First-principles data

trigonal AlGeTe3 (P-31m, no. 162) by HSE06 + SOC → intrinsic electron or hole concentration at 900 K 2e+16 cm^-3
trigonal Nd2TeS2 (P-3m1, no. 164) by HSE06 → electronic contribution to the dielectric constant 6.76, refractive index n 2.60, linear birefringence 0.019, sub-gap reflectivity R 0.198, electronic polarizability volume 22.6 Å³ per formula unit